Calculated properties

hexagonal SrPt₃Cu₂ (space group P6/mmm) / DFT-r2SCAN (remark: +2.07 eV and +1.81 eV on other faces) / hydrogen adsorption energy minus sulfur adsorption energy with the r2SCAN meta-GGA functional: 1.16 eV
orthorhombic Li₉Ag₄ (space group Fmm2) / DFT-r2SCAN (remark: +2.37 eV on another face) / hydrogen adsorption energy minus sulfur adsorption energy with the r2SCAN meta-GGA functional: 2.13 eV
orthorhombic Sr₃Rh₈B₆ (space group Fmmm) / DFT-r2SCAN (remark: +1.74 eV on another face) / hydrogen adsorption energy minus sulfur adsorption energy with the r2SCAN meta-GGA functional: 2.08 eV